{"compound": "β-phase Si3N4 (0001) surface with areal densities of 6.0 NH2/nm² and 6.0 NH/nm²", "system": "band of the rock of NH2 bonded to Hf and Si (mixed with the twist of NH2 bonded to Hf and Si; one mode per cell) at the reacting site before the step N-HfCl3* + N2H4 → N-HfCl2(NHNH2)* + HCl (earlier: HfCl4 binds at N-H and loses Cl as HCl), supercell cross-section 1.5 nm²", "method": "PBEsol", "remark": "such values missed their lab check in r2SCAN+rVV10; less sure, as it couples to atoms that were held", "band position (harmonic approximation) [1/cm]": 826}
{"compound": "a Si vacancy near the interface of SiO2 on relaxed Si0.25Ge0.75(001)", "system": "1.0 Å into the Si0.25Ge0.75 from interface 1, at a site bonded to 1 Ge + 1 O + 2 Si, Fermi level at the VBM of Si0.25Ge0.75, against Si", "method": "HSE06", "remark": "one site in one model; includes a wider rearrangement of the stack; not converged with the cell's size; not checked against measurements", "formation energy (q = -2) [eV]": 3.39}
{"compound": "O vacancy with added 2 H near the interface of SiO2 on the polar faces of 4H-SiC", "system": "2.6 Å into the amorphous SiO2 from interface 1, the Si face (0001) of 4H-SiC against SiO2", "method": "HSE06", "remark": "one site in one model; shallow levels aren't counted; includes a wider rearrangement of the stack; its rebonding leaves an atom further out short of a bond", "stable charge state in the p-type limit (EF at the top of the 4H-SiC valence band) [e]": 2, "q at EF = E_CBM (4H-SiC) [e]": 0.00}
{"compound": "Cu2O", "space_group": "Pn-3m", "system": "Cl on O's site next to interstitial H, charge 0, atom: Cu with 1 O at 1.96 Å, 1 Cl at 2.19 Å and 2 Cu at 2.41 to 2.52 Å, part of the defect", "method": "r2SCAN ΔSCF", "remark": "such values missed their lab check, which had only other elements", "ΔEB(Cu 2p) relative to the perfect crystal [eV]": -0.14, "initial-state contribution to the Cu 2p core-level shift relative to the perfect crystal [eV]": -0.58, "final-state contribution to the Cu 2p core-level shift relative to the perfect crystal [eV]": 0.44}
{"compound": "reactant complex of the gas-phase protolysis Al(CH3CH(CH3)O)(CH3)2 + CH3OH → Al(CH3CH(CH3)O)(CH3O)(CH3) + CH4", "system": "singlet state", "method": "PW6B95-D3(BJ)//ωB97X-D3(BJ)", "remark": "not checked against measurements", "enthalpy relative to the separated reactants at 298 K [kJ mol⁻¹]": -80.5}
{"compound": "4H-SiC", "space_group": "P63mc", "system": "B on Si's site next to P on Si's site, 4H polytype, charge 0, Cs symmetry, local vibrational mode: the 3rd highest of 3 found about its light atoms, in a phonon gap", "method": "r2SCAN", "remark": "the defect has a further local mode, which wasn't calculated", "squared amplitude of the normalised mass-weighted eigenvector on a C atom 1.76 Å from the defect B, larger of 2 such values": 0.37, "fraction of the mode's kinetic energy on a C atom 1.76 Å from the defect's B atom (smaller fraction of 2 such atoms)": 0.24, "fractional contribution of the defect's boron atom to the kinetic energy of the mode": 0.18}
{"compound": "WCl5(g) + 5 Zn(C2H5)2(g) = W(s) + 5 Zn(C2H5)Cl(g) + 5 C2H4(g) + (5/2) H2(g)", "method": "r2SCAN+rVV10//rev-vdW-DF2", "remark": "this method missed its lab check, putting depositions too far uphill", "electronic reaction energy ΔEr [eV]": 0.41, "reaction free energy at 200 °C with each gas at 1 bar [eV]": -4.49, "reaction free energy at 300 °C with each gas at 1 bar [eV]": -5.36, "reaction free energy at 400 °C with each gas at 1 bar [eV]": -6.23}
{"compound": "SiBr3N(CH3)2 adsorbed on Mo/Si-terminated tetragonal MoSi2(110)", "method": "detailed balance with unit sticking on optB88-vdW//rev-vdW-DF2", "remark": "the same calculation in rev-vdW-DF2 missed its lab check on binding energies; an adsorbate has partly split", "log10 of the thermal desorption rate constant k_des in s⁻¹ at 200 °C": -6.7, "log10 of the thermal desorption rate constant k_des in s⁻¹ at 300 °C": -2.5, "log10 of the thermal desorption rate constant k_des in s⁻¹ at 400 °C": 0.4}
{"compound": "slab model of the monoclinic Hf0.5Zr0.5O2 (111) surface (P21/c, free-standing, 5 cation layers)", "system": "ordering: alternating Hf/Zr planes, surface substitution: O → 2 F, substitutions per face per cell: 4, cell area: 49 Å²", "method": "PBEsol on r2SCAN+rVV10 geometries", "remark": "not checked against measurements", "magnitude of the vacuum potential step across the slab [eV]": 0.01}
{"compound": "the reaction Ti(N(CH3)2)3(Cp)* → Ti(cyclo[CCHCHCHCH])(N(CH3)2)3* + H* on Si-terminated C54-TiSi2(111) precovered with 8.8 Si per nm²", "system": "1.82 nm² cell", "method": "RPBE//rev-vdW-DF2", "remark": "the search may have missed a lower arrangement of the layer; the barrier may be too low, as DFT didn't follow the whole path; the clean surface was searched harder than the layer", "ETS(covered) − ETS(clean), both relative to the gas phase [eV]": -0.03}
{"compound": "MgO", "space_group": "Fm-3m, cubic", "system": "Li_{Mg}–Ga_{Mg} center, charge +1, spin 1/2, about Cs symmetry, nucleus: Ga with 6 O at 1.99 to 2.06 Å, part of the defect, 3.61 Å from the atom with the most spin", "method": "PBEsol on HSE06 geometries", "remark": "HSE06, which gave the structure, may spread the hole too far", "⁶⁹Ga nuclear quadrupole coupling eQV_zz/h [MHz]": -3.08, "N↑ − N↓ in the atom's Voronoi cell [electrons]": -0.001}
{"compound": "Ru interstitial in a-La2Hf2O7", "system": "charge +3, Fermi level at the gap centre, ⟨lowest-energy site⟩ averaged over the simulation cells", "method": "r2SCAN+rVV10 on r2SCAN geometries", "remark": "not checked against measurements; a learned potential made the glass; the glass settled further in some cells", "solution energy relative to bulk Ru [eV]": 3.14, "solution energy (atomic Ru reference) [eV]": -3.53}
{"compound": "SiH2I2* → SiH2I* + I* over Si-terminated NbSi2(10-12) in the presence of 7.8 CH3 per nm²", "system": "cell cross-section 1.53 nm^2", "method": "RPBE//rev-vdW-DF2", "remark": "the surface itself rearranges; an adsorbed state may be short-lived; the saddle has no imaginary mode on a rigid slab; the layer rearranges into a higher form than its reference, and a lower one may exist; may include a further rebuilding of the surface; an earlier saddle may be higher", "transition-state energy relative to the separately adsorbed products [eV]": 1.95}
{"compound": "amorphous gallium-zinc oxide (5:1 Ga:Zn)", "system": "O atom (bonded to 3 Ga at 1.80 to 2.13 Å), non-defective cell, melt-quench realization 8", "method": "r2SCAN", "remark": "such values missed their lab check; a learned potential made the glass", "¹⁷O QCC (C_Q) [MHz]": 5.39, "asymmetry parameter η of the electric field gradient tensor": 0.71}
{"compound": "(010) surface of NiSi (indexed in Pnma with b as the shortest axis), initially clean, following adsorption of 14.2 bromine atoms per nm²", "system": "removal of one surface atom as SiBr4(g), 1.13 nm^2 surface supercell", "method": "RPBE//r2SCAN+rVV10", "remark": "not checked against measurements; a rebuilt layer, which a real surface needn't reach; an upper bound; the starting surface has a lower form", "E_removal (easiest site found, any ligands from the surface) [eV]": -0.78}
{"compound": "a-In–Ga–Zn–O with cation ratio In:Ga:Zn = 5:1:6", "system": "O atom (bonded to 1 In, 1 Ga and 2 Zn at 1.83 to 2.35 Å), non-defective cell, melt-quench realization 5", "method": "HSE06 on r2SCAN geometries", "remark": "such values missed their lab check; a learned potential made the glass", "¹⁷O QCC (C_Q) [MHz]": -3.25}
{"compound": "amorphous Al2O3/monolayer MoS2 stack", "system": "Mo atom (bonded to 5 S at 2.37 to 2.39 Å; 2.4 Å from the defect's centre; 2.9 Å into the monolayer MoS2 from the other interface) at an S vacancy (charge -2; spin moment 2 μB; 1.6 Å into the monolayer MoS2 from the interface) in a stack", "method": "PBEsol ΔSCF on HSE06+D3(BJ) geometries", "remark": "atoms' shifts narrowly missed their lab check; one small model of the interface; the mean of any spin-split line", "Mo 3d chemical shift relative to the same atom in the absence of the defect [eV]": -1.51}
{"compound": "diamond-cubic Ge", "space_group": "Fd-3m, cubic", "system": "Si_{Ge}–N_{Ge} center, using measured cell parameters, net charge +1", "method": "r2SCAN", "remark": "such values missed their lab check; one k-point can split like atoms by about 0.3 eV", "initial-state contribution to the Ge 2p XPS binding-energy shift from the pristine crystal, averaged over 3 atoms 2.7 Å from the defect centre [eV]": 1.11, "initial-state contribution to the Ge 2p XPS binding-energy shift from the pristine crystal, averaged over 3 atoms 3.0 Å from the defect centre [eV]": 0.22, "initial-state contribution to the Ge 2p XPS binding-energy shift from the pristine crystal, averaged over 6 atoms 4.1 Å from the defect centre [eV]": 0.25, "initial-state contribution to the Ge 2p XPS binding-energy shift from the pristine crystal, averaged over 3 atoms 4.8 Å from the defect centre [eV]": 0.30}
{"compound": "Ir_Si defect 5.1 Å beneath the Si/Ti-terminated (0001) surface of Ti5Si3", "method": "r2SCAN+rVV10 on rescaled rev-vdW-DF2 geometries", "remark": "the same calculation in rev-vdW-DF2 missed its lab check on pure metals; the slab may have a lower magnetic state; run without spin, though it may be magnetic", "energy to replace one silicon atom with iridium using the elemental solids as reservoirs [eV]": 0.72}
{"compound": "perovskite cell of 8 SrZrO3 units with co-substitution of 1 Sr by La and 1 O by N", "system": "cell relaxed to zero stress, most favorable configuration found, in space group Pm", "method": "HSE06 on r2SCAN+rVV10 geometries", "remark": "not checked against measurements", "computed bandgap energy [eV]": 4.17}
{"compound": "short-circuited metal-insulator-metal stack (metal: Mo(110), insulator: wurtzite Al0.67Sc0.33N(0001))", "system": "8 cation planes thick, ordered alloy with zigzag chains of the rarer cation, bcc Mo strained to fit the film, abrupt single-domain model, with W in place of the metal of the electrode's first plane at its top interface, at the top electrode", "method": "r2SCAN+rVV10", "remark": "this method missed its lab check; includes any change in the interface's bonding", "change in the interfacial barrier EC − EF on ferroelectric switching (P away from minus toward the electrode) [eV]": -0.49, "eff. screening length [Å]": -0.019}
{"compound": "an extra Bi atom in amorphous NbN", "system": "relaxed from the largest voids, mean over sites", "method": "RPBE on r2SCAN geometries", "remark": "the same calculation in r2SCAN missed its lab check; a learned potential made the glass; a lower path may be missing; the glass settled further at some sites; other atoms move most in some hops; single hops understate the barrier to diffusion", "lowest hopping barrier (single jump) [eV]": 2.79, "solution energy at the saddle point of the lowest-barrier hop, relative to bulk Bi [eV]": 5.42}
{"compound": "h-BN", "space_group": "P63/mmc", "system": "Be on B's site next to a vacancy of N, at the measured lattice, charge +1, spin 1/2, about Cs symmetry, nucleus: B with 3 N at 1.40 to 1.48 Å, 2.57 Å from the atom with the most spin, mean of 2 alike", "method": "r2SCAN on HSE06 geometries", "remark": "this charge is never the stable one", "CQ(¹¹B) [MHz]": 3.66, "N↑ − N↓ in the atom's Voronoi cell [electrons]": 0.003}
{"compound": "bare (111)-oriented iridium surface", "system": "ordered monolayer of the phosphonic acid C11H26NO3P (R-PO(OH)2 → RPO3H* + ½ H2, R = 11-aminoundecyl), 3.93 × 10¹⁴ molecules/cm², 1 per cell", "method": "rev-vdW-DF2", "remark": "this kind of calculation missed its lab check", "monolayer height, measured from the uncoated surface's highest atom to the molecules' highest atom with H omitted [Å]": 13.3}
{"compound": "zinc blende InP", "space_group": "F-43m, cubic", "system": "O_{P}–O_{P} center, charge +2, C2v symmetry, local vibrational mode: the 6th highest of 6, shared by the defect's O and O, in a phonon gap", "method": "r2SCAN", "remark": "the structure may be metastable in r2SCAN", "fraction of the mode's kinetic energy on the other of the two defect O atoms": 0.35, "mode kinetic energy fraction on one of the two defect O atoms": 0.35, "squared amplitude of the normalised mass-weighted eigenvector on one In atom at a distance of 2.19 Å from the defect O": 0.13, "fractional contribution to the mode's kinetic energy from the largest contributor of 4 indium atoms 2.22 Å from the defect's oxygen": 0.03, "fraction of the mode's kinetic energy on an In atom 2.22 Å from the defect's O (2nd largest fraction among 4 such atoms)": 0.03, "proportion of the vibrational mode's kinetic energy carried by an In neighbour 2.22 Å away from the O of the defect (3rd greatest share of 4 such neighbours)": 0.03}
{"compound": "F on O's site in amorphous Ga-Zn oxide (Ga:Zn = 1:5)", "method": "r2SCAN", "remark": "a learned potential made the glass; not checked against measurements; a lower hop is often missed; one hop doesn't show how mobile it is", "spread (standard deviation) across sites of the lowest one-hop diffusion barrier of F, charge +1 [eV]": 0.38}
{"compound": "interstitial B near the interface of HfO2/SiO2 on Si(001) (model 2)", "system": "0.0 Å into the amorphous SiO2 from interface 3, the second interface of SiO2 with HfO2, bonded to 2 O at charge +3, bonded to 2 Hf + 1 O at charge -1", "method": "HSE06", "remark": "one site in one model; one charge is only metastable; includes a wider rearrangement of the stack; the defect moves or rebonds away from this site; not converged with the cell's size; its depth differs with its charge; this method missed its lab check; includes rebonding", "ΔQ between the relaxed geometries of charge states +1 and 0 [amu^½ Å]": 29.7}
{"compound": "the gas-phase ligand exchange TiF4 + In(CH3)3 → Ti(CH3)F3 + In(CH3)2F", "method": "transition-state theory with Eckart tunneling on ωB97M-V//ωB97X-D3(BJ)", "remark": "not checked against measurements; a lower saddle may exist; overstated, as the saddle lies below the reactants", "log10 of the per-collision reaction probability at 100 °C in the high-pressure limit": -8.6, "log10 of the per-collision reaction probability at 200 °C in the high-pressure limit": -6.8, "log10 of the per-collision reaction probability at 300 °C in the high-pressure limit": -6.2, "log10 of the per-collision reaction probability at 400 °C in the high-pressure limit": -6.0}
{"compound": "Si2N2O", "space_group": "Cmc21", "system": "Cu on Si's site, net spin 4 μB at charge +1 and 3 μB at charge 0", "method": "HISS", "remark": "such barriers missed their lab check, and real ones can be far lower", "non-radiative hole-capture barrier by Marcus theory, starting from charge state 0 [eV]": 0.00}
{"compound": "gaseous InF3(SMe2)", "system": "name: (dimethyl sulfide)trifluoroindium", "method": "binary-encounter-Bethe (BEB) theory on G0W0 levels//ωB97X-D3(BJ)", "remark": "this method missed its lab check", "total electron-impact ionization cross section at the peak [Å²]": 16.5}
{"compound": "Rh", "space_group": "Fm-3m, cubic", "system": "(5 5 -1)-oriented surface, non-reconstructed, misoriented from the (110) plane", "method": "r2SCAN+rVV10 on rescaled PBEsol geometries", "remark": "not checked against measurements; run without spin, though a magnetic state lies lower", "surface formation energy [J m⁻²]": 2.98}
{"compound": "tetragonal SrTiO3(001) (SrO termination), clean at the outset, after O→Cl exchange of 5.0 O per nm² with 2 Cl per O removed", "system": "removal of one surface atom as SrCl2(g), 1.21 nm^2 surface supercell", "method": "r2SCAN+rVV10", "remark": "not checked against measurements; a rebuilt layer, which a real surface needn't reach; an upper bound", "E_removal (easiest site found, any ligands from the surface) [eV]": 3.28}